{"formula": "precursor complex for the gas-phase CuCl + SiF2 → Cu(SiClF2) insertion", "case": "spin multiplicity 1", "xc": "PBE0-D3(BJ)//ωB97X-D3(BJ)", "remark": "not checked against measurements", "enthalpy at 298 K relative to the separated reactants [kJ/mol]": -150.7}
{"formula": "wurtzite CdS", "sg": "P6_3mc", "case": "germanium atom occupying a sulfur lattice site", "xc": "HSE06", "remark": "a charge may not be stable", "transition level above valence band (+2/+1) [eV]": 1.03, "transition level below conduction band (+2/+1) [eV]": 1.20, "transition level above valence band (+1/0) [eV]": 1.19, "transition level below conduction band (+1/0) [eV]": 1.04}